When the asymmetric 27.8° grain boundary (2 -8 7)/(-10 4 1) (Σ13) in fluorite CoSi2 is calculated with LAK + Landauer transport (remark: the same calculation in r2SCAN missed its lab check on pure metals' clean boundaries; a lower structure may exist; a form of nearly equal energy has another resistance), the specific resistance is 2.14 fΩ m², the mean electron reflection probability (incident from the (2 -8 7) grain) is 63.2 %, the mean electron reflection probability (incident from the (-10 4 1) grain) is 62.9 % and the Landauer conductance per area is 0.2942 ×10¹⁵ S/m².

When a W atom (bonded to 6 F, and to O of the surface) of intact adsorbed WF6 on a-HfO₂ with OH coverage of 6.7 nm⁻² (θ = 0.84 nm⁻²) is calculated with r2SCAN on r2SCAN+rVV10 geometries (remark: one small patch, and a learned potential made the glass; partly dissociated, with a bond stretched by over 18%; a bond of the surface opens), the Bader charge of W (ground state) is 3.27 e.

We ran ωB97M-V//ωB97X-D3(BJ) on the gas-phase dissociation n-C6H14⁺ → CH3CH2CHCH2CH2CH3⁺ + H (parent molecule: hexane) (remark: not checked against measurements) and found that its dissociation energy at 0 K is 1.16 eV.

When Zn(C₂H₅)₂ + CH₃OH → Zn(C₂H₅)(CH₃O) + C₂H₆ (gas-phase protonolysis) is calculated with transition-state theory with Eckart tunneling on r2SCAN-D4//ωB97X-D3(BJ) (remark: the same calculation in ωB97M-V missed its lab check on rates), the log10 of the rate constant in cm³ molecule⁻¹ s⁻¹ (100 °C, high-pressure limit) is -20.0, the log10 of the rate constant in cm³ molecule⁻¹ s⁻¹ (200 °C, high-pressure limit) is -18.9, the log10 of the rate constant in cm³ molecule⁻¹ s⁻¹ (300 °C, high-pressure limit) is -18.0 and the log10 of the rate constant in cm³ molecule⁻¹ s⁻¹ (400 °C, high-pressure limit) is -17.4.

When an O atom (bonded to 1 In, 1 Ga and 2 Zn at 1.92 to 2.22 Å) in amorphous In-Ga-Zn oxide (In:Ga:Zn = 3:1:2) (defect-free, quenched sample 6) is calculated with r²SCAN (remark: such values missed their lab check; a learned potential made the glass), the quadrupole coupling C_Q of ¹⁷O is 3.10 MHz and the field-gradient asymmetry η is 0.62.

When the gas-phase dissociative ionization e⁻ + BCl(NEtMe) → BCl⁺ + NEtMe + 2 e⁻ is calculated with CCSD(T)//ωB97X-D3(BJ) (remark: not checked against measurements), the thermochemical threshold energy at 0 K is 13.54 eV.

When a Si dangling bond backed by two C and one N near the nitrided SiO₂/4H-SiC(11-20) interface (0.6 Å into the 4H-SiC from interface 1, total charge 0, reaction: Si-H → bare Si + H in a nearby bond) is calculated with HSE (remark: one path at one site in one model; the bonds that change differ from those named; this method missed its lab check), the forward barrier is 3.25 eV, the reverse barrier is 0.60 eV and the reaction energy (final less initial state) is 2.66 eV.

We ran RPBE//rev-vdW-DF2 on the reaction CH2OH* → CH2* + OH* on Ni/Si-terminated NiSi(111) (remark: not checked against measurements) and found that its reaction energy (each species adsorbed separately) is -1.60 eV.

We ran RPBE//rev-vdW-DF2 on AlH₂(CH₂CHCH₂)* → AlH(CH₂CHCH₂)* + H* on Al/Co-terminated CoAl(110) (remark: this method puts whole depositions too far uphill) and found that its reaction energy (each species adsorbed separately) is 0.25 eV.

When the reaction Si-C + NH3 → Si-NH2 + H-C of one molecule with one Si-C bond in amorphous organosilica (SiCOH) with a quarter of its siloxane linkages replaced by Si-CH₂-Si (represented by Si₃₂C₁₆O₄₈H₃₂) (product configuration for a single 1.86 Å bond chosen for a low saddle-point energy, initial neighbours 2 O and 2 C for the attacked Si, 2 H and 2 Si for the leaving C, angles to the bond at the latter 105°, 106° and 126°) is calculated with r2SCAN+rVV10 (remark: the glass is a bond-switching model), the Bader charge of the attacked Si is 3.12 e, the Bader charge of the leaving C is -0.72 e, the Bader charge of the molecule's N is -1.65 e and the Bader charge of the transferred H is 0.04 e.

When oxygen-assisted activation HF* + O* → OH* + F* on Mo(110) precovered with 6.2 O per nm² (1.12 nm² surface supercell) is calculated with RPBE//rev-vdW-DF2, the activation barrier from the separately adsorbed reactants is 0.08 eV, the reverse activation barrier from the separately adsorbed products is 0.63 eV and the energy of the transition state less that on the clean surface, both relative to the gas is 0.41 eV.

When B migration by the interstitial mechanism in TiSi2 (Fddd) (with a the shortest axis and c the longest, in the fastest direction, along [010], under 1 bar each of B2H6 and H2, as if the solution stayed dilute and no compound formed) is calculated with RPBE + harmonic transition-state theory on rescaled r2SCAN geometries and vibrations (remark: not checked against measurements), the log10 of the permeability in atoms/(m s) (100 °C) is -2.0.